First-principles data

Task: estimate the DFT-r2SCAN result for Ga6Mg23 (space group Fm-3m).
Answer: interband contribution to ε2 at 0.5 eV 102, interband contribution to ε2 at 0.75 eV 81, interband contribution to ε2 at 1 eV 61, interband contribution to ε2 at 1.25 eV 49, interband contribution to ε2 at 1.5 eV 39 and interband contribution to ε2 at 2 eV 23

Task: estimate the DFT-r2SCAN result for Eu3NbO6 (space group P21/c).
Answer: electric field gradient Vzz at Nb -2.77 ×10²¹ V/m², asymmetry parameter of the electric field gradient at Nb 0.71, Nb quadrupolar coupling constant CQ (absolute value) 21.4 MHz and highest pure quadrupole resonance frequency of niobium 3.42 MHz

Q: What does r2SCAN+U give for Zn2FeV3O8 (space group R-3m)?
A: The E_f is -2.18 eV atom⁻¹.

Task: estimate the r2SCAN+U result for RbBaPuO4 (space group I4mm).
Answer: mean Bader atomic volume of rubidium 24.6 Å³, mean Bader atomic volume of barium 26.4 Å³, mean Bader atomic volume of plutonium 14.5 Å³ and mean Bader atomic volume of oxygen 15.9 Å³